{"compound": "bare W(110) versus amorphous Si₃N₄ with 4.3 NH₂ and 4.3 NH per nm²", "system": "initial uptake of SiH2I2 after the inhibitor aniline (100 Pa; a layer with a one-molecule gap in each cell wherever it stays), precursor gas at 10 Pa", "method": "transition-state theory on optB88-vdW//r2SCAN+rVV10 (no better than guessing on published processes)", "remark": "r2SCAN+rVV10 missed its lab check on sticking probabilities; first steps on ideal surfaces, not a film's selectivity; one patch of a glass that a learned potential made; the slab has a lower form; this approach missed its lab check on selectivity; uptake on W(110) may be too high", "log10 of the uptake rate ratio of W(110) to Si₃N₄ at 250 °C": 1.0, "log10 of the uptake rate ratio of W(110) to Si₃N₄ at 400 °C": 2.1, "log10 of the uptake rate ratio of W(110) to Si₃N₄ at 550 °C": 2.7}